Simulation summary

Q: What does DD-r2SCAN give for a S-on-O substitution in m-hafnium oxide (at the O site with 3 Hf neighbors (average distance 2.08 Å), spin moment 0 μB in the +4 charge state and 1 μB in the +3 charge state, with the +3 charge state in a metastable structure) (remark: it has rearranged away from the named sites; the same atoms are lower as another defect; a lower electronic state was found; one charge is never the lowest (negative U); the host also self-traps holes; such values missed their lab check)?
A: The vertical optical ionization energy, hole to the valence band, initial charge state +4 is 4.41 eV.